PBE run on In2SbAs (I-42d) finished: mass per unit volume = 6.845 g/cc, mean nearest-neighbour distance = 2.914 Å, unit cell dimension a = 8.094 Å, length of lattice vector c = 6.315 Å, mean interatomic distance between antimony and its 6 nearest neighbouring atoms = 3.109 Å, mean interatomic distance between arsenic and its 6 nearest neighbouring atoms = 2.957 Å
PBE run on InGaAl2P2N2 (Pm) finished: mass per unit volume = 4.109 g/cc, mean nearest-neighbour distance = 2.104 Å, unit cell dimension a = 6.263 Å, cell length b = 3.559 Å, length of lattice vector c = 6.275 Å, lattice parameter β (conventional cell) = 108.4 degrees
PBE run on Hf3Si3N8 (Imm2) finished: mass per unit volume = 7.587 g/cc, mean nearest-neighbour distance = 1.886 Å, unit cell dimension a = 5.759 Å, cell length b = 6.229 Å, length of lattice vector c = 8.930 Å, mean interatomic distance between hafnium and its 4 nearest neighbouring atoms = 2.124 Å
PBE run on Ca3MgO4 (Pm-3m) finished: mass per unit volume = 3.299 g/cc, mean nearest-neighbour distance = 2.358 Å, unit cell dimension a = 4.717 Å, mean interatomic distance between calcium and its 6 nearest neighbouring atoms = 2.358 Å, mean interatomic distance between magnesium and its 6 nearest neighbouring atoms = 2.358 Å
PBEsol run on Zr4C3N (Pm-3m) finished: mass per unit volume = 6.883 g/cc, mean nearest-neighbour distance = 2.322 Å, unit cell dimension a = 4.643 Å, mean interatomic distance between nitrogen and its 6 nearest neighbouring atoms = 2.322 Å, mean interatomic distance between carbon and its 6 nearest neighbouring atoms = 2.322 Å
PBEsol run on ordered Al0.5Ga0.5P0.75As0.25 (Cm) finished: mass per unit volume = 3.593 g/cc, mean nearest-neighbour distance = 2.370 Å, unit cell dimension a = 12.91 Å, cell length b = 3.894 Å, length of lattice vector c = 6.744 Å, lattice parameter β (conventional cell) = 100.0 degrees
PBE run on ordered RbTa0.5Nb0.5O3 (I4mm) finished: mass per unit volume = 5.282 g/cc, mean nearest-neighbour distance = 2.101 Å, unit cell dimension a = 5.439 Å, length of lattice vector c = 11.49 Å, mean interatomic distance between niobium and its 5 nearest neighbouring atoms = 1.945 Å, mean interatomic distance between tantalum and its 5 nearest neighbouring atoms = 1.954 Å
PBEsol run on YInSi2O7 (C2) finished: mass per unit volume = 4.503 g/cc, mean nearest-neighbour distance = 1.737 Å, unit cell dimension a = 6.752 Å, cell length b = 8.779 Å, length of lattice vector c = 4.723 Å, lattice parameter β (conventional cell) = 101.6 degrees
PBE run on ZnGeS3 (R3c) finished: mass per unit volume = 4.143 g/cc, mean nearest-neighbour distance = 2.372 Å, unit cell dimension a = 6.217 Å, length of lattice vector c = 16.83 Å, mean interatomic distance between germanium and its 6 nearest neighbouring atoms = 2.485 Å
r2SCAN run on Cu6SbAsSe8 (Amm2) finished: mass per unit volume = 5.697 g/cc, mean nearest-neighbour distance = 2.408 Å, unit cell dimension a = 7.931 Å, cell length b = 7.943 Å, length of lattice vector c = 11.20 Å, mean interatomic distance between antimony and its 4 nearest neighbouring atoms = 2.589 Å
PBEsol run on YErNi2Sb2 (P-4m2) finished: mass per unit volume = 8.328 g/cc, mean nearest-neighbour distance = 2.713 Å, mean interatomic distance between erbium and its 4 nearest neighbouring atoms = 2.712 Å, mean interatomic distance between yttrium and its 4 nearest neighbouring atoms = 2.715 Å
PBEsol run on Mo3GeSi5 (Cm) finished: mass per unit volume = 6.814 g/cc, mean nearest-neighbour distance = 2.594 Å, unit cell dimension a = 8.515 Å, cell length b = 3.211 Å, length of lattice vector c = 9.641 Å, lattice parameter β (conventional cell) = 112.2 degrees
r2SCAN+D3(BJ) run on HfSn3Se2S6 (C2/m) finished: mass per unit volume = 5.142 g/cc, mean nearest-neighbour distance = 2.581 Å, unit cell dimension a = 12.81 Å, cell length b = 7.381 Å, length of lattice vector c = 6.043 Å, lattice parameter β (conventional cell) = 90.48 degrees
PBE run on MoRu3 (Fm-3m) finished: mass per unit volume = 11.27 g/cc, mean nearest-neighbour distance = 2.673 Å, unit cell dimension a = 6.173 Å, mean interatomic distance between molybdenum and its 8 nearest neighbouring atoms = 2.673 Å, mean interatomic distance between ruthenium and its 8 nearest neighbouring atoms = 2.673 Å
PBEsol run on ordered Al0.5In0.5N (P4/mmm) finished: mass per unit volume = 6.574 g/cc, mean nearest-neighbour distance = 2.205 Å, mean interatomic distance between aluminum and its 6 nearest neighbouring atoms = 2.205 Å, mean interatomic distance between indium and its 6 nearest neighbouring atoms = 2.205 Å
PBE run on Ni3AgAl6 (P-3m1) finished: mass per unit volume = 4.978 g/cc, mean nearest-neighbour distance = 2.493 Å, unit cell dimension a = 8.264 Å, length of lattice vector c = 5.029 Å, mean interatomic distance between silver and its 11 nearest neighbouring atoms = 2.666 Å, mean interatomic distance between nickel and its 11 nearest neighbouring atoms = 2.605 Å
PBE run on PbTaSi2C2Ge2 (P2) finished: mass per unit volume = 6.867 g/cc, mean nearest-neighbour distance = 2.161 Å, unit cell dimension a = 4.903 Å, cell length b = 5.441 Å, length of lattice vector c = 5.732 Å, lattice parameter β (conventional cell) = 103.9 degrees
PBEsol run on Sn2GeC (P-4m2) finished: mass per unit volume = 6.171 g/cc, mean nearest-neighbour distance = 2.351 Å, mean interatomic distance between germanium and its 4 nearest neighbouring atoms = 2.567 Å, mean interatomic distance between carbon and its 4 nearest neighbouring atoms = 2.279 Å
PBEsol run on LaPO4 (I41/amd) finished: mass per unit volume = 4.766 g/cc, mean nearest-neighbour distance = 1.703 Å, unit cell dimension a = 7.200 Å, length of lattice vector c = 6.289 Å, mean interatomic distance between lanthanum and its 8 nearest neighbouring atoms = 2.482 Å [experimental value: LaPO4 (monazite, P21/c): density = 5.08 g/cm³ (calculated from cell)]
PBE+D3(BJ) run on BiSb2AsSeTe5 (Cm) finished: mass per unit volume = 6.849 g/cc, mean nearest-neighbour distance = 2.911 Å, unit cell dimension a = 19.87 Å, cell length b = 4.198 Å, length of lattice vector c = 7.279 Å, lattice parameter β (conventional cell) = 96.41 degrees
PBE run on AlGa5P6 (P31m) finished: mass per unit volume = 3.722 g/cc, mean nearest-neighbour distance = 2.381 Å, unit cell dimension a = 6.725 Å, length of lattice vector c = 6.394 Å, mean interatomic distance between gallium and its 4 nearest neighbouring atoms = 2.385 Å, mean interatomic distance between aluminum and its 4 nearest neighbouring atoms = 2.381 Å
PBE+D3(BJ) run on ordered TaBr2.5Cl1.5 (Cm) finished: mass per unit volume = 5.267 g/cc, mean nearest-neighbour distance = 2.480 Å, unit cell dimension a = 12.21 Å, cell length b = 6.925 Å, length of lattice vector c = 8.612 Å, lattice parameter β (conventional cell) = 131.3 degrees
r2SCAN run on Ge3Sb2S3Te3 (Cm) finished: mass per unit volume = 4.990 g/cc, mean nearest-neighbour distance = 2.557 Å, unit cell dimension a = 13.03 Å, cell length b = 5.889 Å, length of lattice vector c = 8.902 Å, lattice parameter β (conventional cell) = 113.6 degrees
PBE run on Hf3ZrO8 (P1) finished: mass per unit volume = 9.208 g/cc, mean nearest-neighbour distance = 2.069 Å, unit cell dimension a = 5.061 Å, cell length b = 5.092 Å, length of lattice vector c = 5.281 Å, mean interatomic distance between hafnium and its 7 nearest neighbouring atoms = 2.157 Å